Simulation summary

AgAlSiSe4 (#82) by PET-MAD-S 1.6+D3(BJ) (machine-learned potential) -> elastic constant C44 30.38 GPa, Poisson's ratio (Hill average) 0.277, longitudinal speed of sound in a polycrystal 3.810 km/s, transverse speed of sound in a polycrystal 2.116 km/s, elastic Debye temperature 243.0 K
GaAlNP (#160) by PET-OMAD-S (machine-learned potential) -> elastic constant C44 49.77 GPa, Poisson's ratio (Hill average) 0.292, Vickers hardness (empirical estimate) 8.124 GPa, longitudinal speed of sound in a polycrystal 6.880 km/s, transverse speed of sound in a polycrystal 3.731 km/s, elastic Debye temperature 500.1 K
Au3NbTe4 (#215) by DFT-PBEsol -> elastic constant C44 15.82 GPa, Poisson's ratio (Hill average) 0.261, longitudinal speed of sound in a polycrystal 2.562 km/s, transverse speed of sound in a polycrystal 1.456 km/s, elastic Debye temperature 155.6 K
LaCuAlSi2 (#107) by PET-OMat-S (machine-learned potential) -> elastic constant C44 62.73 GPa, Poisson's ratio (Hill average) 0.310, longitudinal speed of sound in a polycrystal 5.181 km/s, transverse speed of sound in a polycrystal 2.718 km/s, elastic Debye temperature 341.9 K
ZnAlPSe (R3m) by PET-OMAD-S (machine-learned potential) -> elastic constant C44 32.47 GPa, Poisson's ratio (Hill average) 0.283, longitudinal speed of sound in a polycrystal 5.557 km/s, transverse speed of sound in a polycrystal 3.055 km/s, elastic Debye temperature 365.9 K
PbCoCu2O4 (#123) by DFT-r2SCAN -> elastic constant C44 11.61 GPa, largest spin moment on one atom 1.695 μB
Sn2GeSi9 (#156) by GFN1-xTB (tight binding) -> elastic constant C44 24.79 GPa, Poisson's ratio (Hill average) 0.310, Vickers hardness (empirical estimate) 4.968 GPa, longitudinal speed of sound in a polycrystal 6.007 km/s, transverse speed of sound in a polycrystal 3.152 km/s, elastic Debye temperature 366.3 K
In8P4As3Sb (#156) by DFT-PBEsol -> elastic constant C44 21.98 GPa, Poisson's ratio (Hill average) 0.302, Vickers hardness (empirical estimate) 3.984 GPa, longitudinal speed of sound in a polycrystal 4.217 km/s, transverse speed of sound in a polycrystal 2.244 km/s, elastic Debye temperature 247.2 K
Zr6N (#162) by PET-MAD-S 1.6 (machine-learned potential) -> elastic constant C44 49.76 GPa, Poisson's ratio (Hill average) 0.266, longitudinal speed of sound in a polycrystal 5.196 km/s, transverse speed of sound in a polycrystal 2.933 km/s, elastic Debye temperature 352.9 K
SrCo2CuO4 (#123) by DFT-r2SCAN (remark: doubtful) -> elastic constant C44 20.05 GPa, highest zone-centre vibration of the computed cell 573.1 cm⁻¹, Poisson's ratio (Hill average) 0.295, longitudinal speed of sound in a polycrystal 5.391 km/s, transverse speed of sound in a polycrystal 2.905 km/s, elastic Debye temperature 406.5 K
Ga3AlAs2Bi2 (#156) by PET-OMat-S (machine-learned potential) -> elastic constant C44 21.42 GPa, Poisson's ratio (Hill average) 0.279, longitudinal speed of sound in a polycrystal 3.584 km/s, transverse speed of sound in a polycrystal 1.986 km/s, elastic Debye temperature 215.7 K
CdHg2Zn3Se6 (P3m1) by DFT-PBEsol -> elastic constant C44 16.91 GPa, Poisson's ratio (Hill average) 0.347, longitudinal speed of sound in a polycrystal 3.565 km/s, transverse speed of sound in a polycrystal 1.726 km/s, elastic Debye temperature 196.5 K
TiCoAl2 (P4/mmm) by EAM (force field) -> elastic constant C44 57.04 GPa, Poisson's ratio (Hill average) 0.331, longitudinal speed of sound in a polycrystal 6.170 km/s, transverse speed of sound in a polycrystal 3.104 km/s, elastic Debye temperature 417.1 K
Hf2MoPt (#225) by DFT-r2SCAN -> elastic constant C44 79.60 GPa, Poisson's ratio (Hill average) 0.297, longitudinal speed of sound in a polycrystal 4.540 km/s, transverse speed of sound in a polycrystal 2.438 km/s, elastic Debye temperature 310.9 K
NaRhF6 (#148) by SevenNet-0 (machine-learned potential) (remark: doubtful: it relaxed to a cell whose proportions differ from the given one's by over 8%) -> elastic constant C44 5.97 GPa, Poisson's ratio (Hill average) 0.261, longitudinal speed of sound in a polycrystal 2.022 km/s, transverse speed of sound in a polycrystal 1.150 km/s, elastic Debye temperature 151.5 K
HgAsP (#160) by DFT-PBEsol -> elastic constant C44 3.62 GPa, Poisson's ratio (Hill average) 0.289
ZrTiRh (P4/nmm) by PET-OMat-S (machine-learned potential) -> elastic constant C44 63.06 GPa, Poisson's ratio (Hill average) 0.342, longitudinal speed of sound in a polycrystal 5.216 km/s, transverse speed of sound in a polycrystal 2.555 km/s, elastic Debye temperature 329.2 K
BeZnS2 (#156) by MACE-MPA-0 (machine-learned potential) -> elastic constant C44 32.15 GPa, Poisson's ratio (Hill average) 0.288, longitudinal speed of sound in a polycrystal 6.296 km/s, transverse speed of sound in a polycrystal 3.433 km/s, elastic Debye temperature 440.4 K
Tl2Ga2STe3 (#156) by rVV10 -> elastic constant C44 6.61 GPa, Poisson's ratio (Hill average) 0.306
ZnP2 (zinc diphosphide) (#98) by PET-MAD-S 1.6 (machine-learned potential) -> elastic constant C44 50.24 GPa, Poisson's ratio (Hill average) 0.225
Sc4ZrCu (P4/mmm) by SevenNet-l3i5 (machine-learned potential) -> elastic constant C44 29.93 GPa, Poisson's ratio (Hill average) 0.357, longitudinal speed of sound in a polycrystal 4.965 km/s, transverse speed of sound in a polycrystal 2.342 km/s, elastic Debye temperature 279.8 K
YCuZnAl (#160) by PET-MAD-S 1.6 (machine-learned potential) -> elastic constant C44 45.57 GPa, Poisson's ratio (Hill average) 0.248, longitudinal speed of sound in a polycrystal 5.061 km/s, transverse speed of sound in a polycrystal 2.929 km/s, elastic Debye temperature 366.5 K
Ta3Mo2Co (#123) by EAM (force field) -> elastic constant C44 88.72 GPa, Poisson's ratio (Hill average) 0.334, longitudinal speed of sound in a polycrystal 4.623 km/s, transverse speed of sound in a polycrystal 2.306 km/s, elastic Debye temperature 305.5 K
HfZr4VN6 (P3m1) by PET-OMat-S (machine-learned potential) (remark: not the ground state) -> elastic constant C44 161.2 GPa, Poisson's ratio (Hill average) 0.271, longitudinal speed of sound in a polycrystal 7.101 km/s, transverse speed of sound in a polycrystal 3.983 km/s, elastic Debye temperature 584.1 K
MgTaNi2 (Fm-3m) by DFT-PBEsol -> elastic constant C44 86.78 GPa, Poisson's ratio (Hill average) 0.326, longitudinal speed of sound in a polycrystal 5.144 km/s, transverse speed of sound in a polycrystal 2.613 km/s, elastic Debye temperature 365.0 K
ScPd2Zn3 (#191) by PET-MAD-S 1.6 (machine-learned potential) -> elastic constant C44 45.74 GPa, Poisson's ratio (Hill average) 0.313, longitudinal speed of sound in a polycrystal 4.631 km/s, transverse speed of sound in a polycrystal 2.416 km/s, elastic Debye temperature 319.5 K
NbFe4Pd (#216) by DFT-PBEsol -> elastic constant C44 131.6 GPa, largest spin moment on one atom 1.695 μB, Poisson's ratio (Hill average) 0.276, longitudinal speed of sound in a polycrystal 6.282 km/s, transverse speed of sound in a polycrystal 3.497 km/s, elastic Debye temperature 502.6 K
Cu2InAlSe4 (I-4) by PET-OMAD-S (machine-learned potential) -> elastic constant C44 32.73 GPa, Poisson's ratio (Hill average) 0.343, longitudinal speed of sound in a polycrystal 4.209 km/s, transverse speed of sound in a polycrystal 2.060 km/s, elastic Debye temperature 243.4 K
Sn2GePb5 (P3m1) by DFT-HSE06 -> elastic constant C44 14.38 GPa, Poisson's ratio (Hill average) 0.303, longitudinal speed of sound in a polycrystal 2.736 km/s, transverse speed of sound in a polycrystal 1.453 km/s, elastic Debye temperature 144.5 K
ordered Na1.5Li0.5Te (#115) by SevenNet-l3i5+D3(BJ) (machine-learned potential) -> elastic constant C44 8.61 GPa, Poisson's ratio (Hill average) 0.293, longitudinal speed of sound in a polycrystal 3.074 km/s, transverse speed of sound in a polycrystal 1.664 km/s, elastic Debye temperature 180.8 K
Fe2Ni2In (#166) by SevenNet-0 (machine-learned potential) -> elastic constant C44 31.44 GPa, Poisson's ratio (Hill average) 0.430, longitudinal speed of sound in a polycrystal 4.409 km/s, transverse speed of sound in a polycrystal 1.544 km/s, elastic Debye temperature 220.8 K
ScTiO (#129) by SevenNet-0 (machine-learned potential) -> elastic constant C44 38.22 GPa, Poisson's ratio (Hill average) 0.418, longitudinal speed of sound in a polycrystal 7.579 km/s, transverse speed of sound in a polycrystal 2.844 km/s, elastic Debye temperature 401.6 K